When sulfur replacing oxygen (S_{O}) in orthorhombic LiRbO (Pnma) (1 in 8) is calculated with HSE06, the lattice parameter a is 6.699 angstrom, the cell length b is 3.588 angstrom, the length of lattice vector c is 9.149 angstrom, the mean dopant–neighbour distance over the 3 closest atoms is 2.312 angstrom and the relative change in volume per atom is 7.596 %. When tellurium replacing selenium (Te_{Se}) (site 2 of 3) in hexagonal In₄Se₃S (P6̄m2) (1 in 18) is calculated with r²SCAN+D3(BJ), the lattice parameter a is 3.997 angstrom, the length of lattice vector c is 33.69 angstrom, the mean dopant–neighbour distance over the 3 closest atoms is 2.800 angstrom and the relative change in volume per atom is 0.974 %. We ran r2SCAN on cadmium replacing silver (Cd_{Ag}) in orthorhombic Ag₂GeS₂Te (Imm2) (25% Cd) and found that its lattice parameter a is 4.483 angstrom, its cell length b is 11.95 angstrom, its length of lattice vector c is 5.783 angstrom, its mean dopant–neighbour distance over the 4 closest atoms is 2.645 angstrom and its relative change in volume per atom is 2.127 %. When bromine replacing oxygen (Br_{O}) in Zn₂SiO₄-II (1 in 16) is calculated with r2SCAN, the lattice parameter a is 7.174 angstrom, the length of lattice vector c is 6.594 angstrom, the average distance from the impurity site to its closest neighbour is 2.327 angstrom and the relative change in volume per atom is 7.089 %. We ran r2SCAN on tetragonal Ga₂PBi (I4̄2d) and found that its lattice parameter a is 5.903 angstrom, its length of lattice vector c is 11.63 angstrom, its mass density is 6.220 g/cm³, its average nearest-neighbour interatomic distance is 2.472 angstrom and its min. internuclear distance is 2.391 angstrom. We ran r2SCAN on BaPdP (P-6m2) and found that its lattice parameter a is 4.206 angstrom, its length of lattice vector c is 4.782 angstrom, its mass density is 6.227 g/cm³, its average nearest-neighbour interatomic distance is 2.755 angstrom and its min. internuclear distance is 2.428 angstrom. We ran r²SCAN+rVV10 on antimony replacing selenium (Sb_{Se}) (site 2 of 3) in monoclinic Ge₄SSe₃ (Pc) (1 in 12) and found that its lattice parameter a is 5.925 angstrom, its cell length b is 10.81 angstrom, its length of lattice vector c is 5.915 angstrom, its mean dopant–neighbour distance over the 3 closest atoms is 2.703 angstrom and its relative change in volume per atom is 0.401 %. When tin replacing indium (Sn_{In}) in cubic InY₃O (Pm3̄m) (1 in 8) is calculated with r2SCAN, the lattice parameter a is 4.770 angstrom, the mean dopant–neighbour distance over the 12 closest atoms is 3.361 angstrom and the relative change in volume per atom is -0.107 %. We ran r2SCAN on lead replacing indium (Pb_{In}) in orthorhombic Al₃InP₃Sb (Pmm2) (1 in 4) and found that its lattice parameter a is 4.073 angstrom, its cell length b is 4.083 angstrom, its length of lattice vector c is 11.59 angstrom, its mean dopant–neighbour distance over the 4 closest atoms is 2.704 angstrom and its relative change in volume per atom is 1.312 %. When aluminum replacing selenium (Al_{Se}) (site 1 of 2) in ε-InSe (1 in 16) is calculated with r²SCAN+D3(BJ), the lattice parameter a is 4.056 angstrom, the length of lattice vector c is 16.33 angstrom, the mean dopant–neighbour distance over the 3 closest atoms is 2.686 angstrom and the relative change in volume per atom is -1.635 %. We ran r2SCAN on WMo7 (R-3m) and found that its lattice parameter a is 8.919 angstrom and its length of lattice vector c is 10.92 angstrom. We ran r2SCAN on iodine replacing tellurium (I_{Te}) in orthorhombic Cd₃S₂Te (Fdd2) (1 in 4) and found that its lattice parameter a is 8.697 angstrom, its cell length b is 26.12 angstrom, its length of lattice vector c is 12.23 angstrom, its mean dopant–neighbour distance over the 4 closest atoms is 3.051 angstrom and its relative change in volume per atom is 2.219 %. We ran r2SCAN on antimony replacing tellurium (Sb_{Te}) (site 5 of 6) in trigonal Zn₅MgTe₆ (P3m1) (1 in 18) and found that its lattice parameter a is 4.341 angstrom, its length of lattice vector c is 21.58 angstrom, its mean dopant–neighbour distance over the 4 closest atoms is 2.602 angstrom and its relative change in volume per atom is -0.206 %. When monoclinic In₂ZnCu₂Se₅ (Cm) is calculated with r2SCAN, the lattice parameter a is 21.27 angstrom, the cell length b is 4.104 angstrom, the length of lattice vector c is 5.762 angstrom, the mass density is 5.602 g/cm³, the average nearest-neighbour interatomic distance is 2.454 angstrom and the cell angle beta (conventional cell) is 105.7 deg. When iodine replacing astatine (I_{At}) (site 1 of 4) in monoclinic CdAt₃ (C2) (1 in 24) is calculated with r2SCAN, the lattice parameter a is 13.20 angstrom, the cell length b is 7.094 angstrom, the length of lattice vector c is 9.454 angstrom, the mean dopant–neighbour distance over the 2 closest atoms is 2.827 angstrom and the relative change in volume per atom is -0.264 %. When tetragonal RhIr₆V (P4/mmm) is calculated with r2SCAN, the lattice parameter a is 3.822 angstrom and the length of lattice vector c is 7.640 angstrom. We ran r2SCAN on tetragonal Hg₂CdSeTe₂ (I4̄m2) and found that its lattice parameter a is 4.571 angstrom and its length of lattice vector c is 19.17 angstrom. When rhombohedral Pd₆Ba₂SiP (R3̄m) is calculated with r2SCAN, the lattice parameter a is 6.565 angstrom and the length of lattice vector c is 16.54 angstrom. We ran r2SCAN on zirconium replacing molybdenum (Zr_{Mo}) in rhombohedral Al₅Mo (R3̄c) (1 in 8) and found that its lattice parameter a is 4.929 angstrom, its length of lattice vector c is 26.34 angstrom, its mean dopant–neighbour distance over the 12 closest atoms is 2.839 angstrom and its relative change in volume per atom is 1.528 %. When Sc substituting for Zr in HfZrIr4Zn2 (P4/mmm) (1 in 4) is calculated with r2SCAN, the lattice parameter a is 4.437 angstrom, the length of lattice vector c is 6.275 angstrom, the mean dopant–neighbour distance over the 8 closest atoms is 2.716 angstrom and the relative change in volume per atom is -0.529 %. We ran PBEsol on tetragonal Co₂RbSe₂ (I4/mmm) and found that its lattice parameter a is 3.819 angstrom and its length of lattice vector c is 13.58 angstrom. We ran r2SCAN on cubic Ta (Im3̄m) and found that its lattice parameter a is 3.311 angstrom, its mass density is 16.56 g/cm³, its average nearest-neighbour interatomic distance is 2.867 angstrom and its min. internuclear distance is 2.867 angstrom. In the lab, it shows a = 3.303 Å (body-centered cubic, 293 K) and a density of 16.6 g/cm³ (bulk). We ran r2SCAN on Ti2TaNi2Al5 (P4/mbm) and found that its lattice parameter a is 8.644 angstrom, its length of lattice vector c is 3.924 angstrom, its mass density is 5.991 g/cm³, its average nearest-neighbour interatomic distance is 2.502 angstrom and its min. internuclear distance is 2.446 angstrom. We ran r²SCAN+D3(BJ) on scandium replacing vanadium (Sc_{V}) in 1T-VSe₂ (1 in 9) and found that its lattice parameter a is 3.446 angstrom, its length of lattice vector c is 6.019 angstrom, its mean dopant–neighbour distance over the 6 closest atoms is 2.605 angstrom and its relative change in volume per atom is 1.695 %.